Calculated properties

MnFeCl6 (space group P1) / r2SCAN+U+rVV10 / calculated density 2.89 g cm⁻³ / E_hull (compound itself excluded from the hull) 5 meV atom⁻¹
Tl3AgO2F4 (space group Pmc21) / DFT-r2SCAN / calculated density 8.72 g cm⁻³ / crystal binding energy relative to isolated atoms 3.23 eV per atom
Fe2Co4AlSi (space group P4/mmm) / DFT-PBE / calculated density 7.35 g cm⁻³ / E_hull (compound itself excluded from the hull) -11 meV atom⁻¹ / crystal binding energy relative to isolated atoms 5.11 eV per atom / density of states at the Fermi level 0.29 per eV per atom
Ta3GaC2 (space group P63/mmc) / DFT-r2SCAN / calculated density 13.42 g cm⁻³ / density of states at the Fermi level 0.085 per eV per atom
TiSiO4 (space group P63mc) / DFT-r2SCAN / calculated density 1.89 g cm⁻³ / E_hull (compound itself excluded from the hull) 84 meV atom⁻¹ / crystal binding energy relative to isolated atoms 6.54 eV per atom
Eu2SiS4 (space group P21/m) / DFT-r2SCAN / calculated density 4.61 g cm⁻³ / E_hull (compound itself excluded from the hull) -44 meV atom⁻¹ / crystal binding energy relative to isolated atoms 4.75 eV per atom; vs experimental value: density 4.561 g/cm³ (monoclinic, single crystal, calculated from X-ray cell)
LiGdMgSn (space group F-43m) / DFT-r2SCAN / calculated density 5.75 g cm⁻³ / E_hull (compound itself excluded from the hull) 285 meV atom⁻¹ / crystal binding energy relative to isolated atoms 2.90 eV per atom / density of states at the Fermi level 0.50 per eV per atom
LuNiP (space group I41md) / DFT-r2SCAN / calculated density 9.20 g cm⁻³ / crystal binding energy relative to isolated atoms 5.40 eV per atom / density of states at the Fermi level 0.46 per eV per atom